layer of adsorbed NO on aluminum-terminated Al3Ti (110), 1.4 nm² surface supercell | optB88-vdW//rev-vdW-DF2 (remark: not checked against measurements; the surface itself rearranges; at best metastable in rev-vdW-DF2) | average E_ads at 2.9 adsorbates/nm², negative for exothermic adsorption -3.16 eV | average E_ads at 5.7 adsorbates/nm², negative for exothermic adsorption -2.86 eV
TiO2 (anatase, 8 f.u.) with Al on 1 of the Ti sites and F on 1 of the O sites, clamped single-domain crystal at 0 K, lowest-energy atomic arrangement found, optimized at zero stress, space group Cm, referred to ideal anatase axes a ≤ b | r²SCAN+rVV10 with PBEsol's Born charges and ε∞ (remark: this method missed its lab check) | average total (electronic + ionic) dielectric constant 39.1 | static dielectric tensor component ε_aa 48.0 | static dielectric tensor component ε_bb 46.7 | static permittivity parallel to the c axis 22.7
gas-phase reaction TiMe4 + HF → TiMe3F + CH4 | ωB97M-V//PBE0-D3(BJ) (remark: not checked against measurements) | reaction enthalpy ΔH_r at T = 298 K -230.6 kJ mol⁻¹ | ΔG_rxn at 298 K and 1 bar -230 kJ mol⁻¹ | ΔG_rxn at 500 K and 1 bar -229 kJ mol⁻¹ | ΔG_rxn at 700 K and 1 bar -227 kJ mol⁻¹
titanium carbide (Fm-3m), Au diffusion via vacancies, substitutional on the C site, paired with a C vacancy, chemical potentials limited by the elemental phases or spontaneous vacancy formation, competing compounds neglected | RPBE on r²SCAN geometries (remark: the same calculation in r2SCAN missed its lab check; diffusion in real samples may be far faster) | Q with thermal equilibrium vacancies (Ti-rich limit) 2.76 eV | Q with thermal equilibrium vacancies (C-rich limit) 3.26 eV